Computed values

| compound | symmetry | functional | incompressibility [GPa] |
|---|---|---|---|
| Zn7Pt(O2)8 | R-3, no. 148 | DFT (r2SCAN) | 163 |
| Ba2BiFeS5 | Pnma, no. 62 | r2SCAN+rVV10 | 36 |
| TbPt2In | P6_3/mmc, no. 194 | DFT (r2SCAN) | 135 |
| half-Heusler TiPtGe | F-43m, no. 216 | r2SCAN+rVV10 | 172 |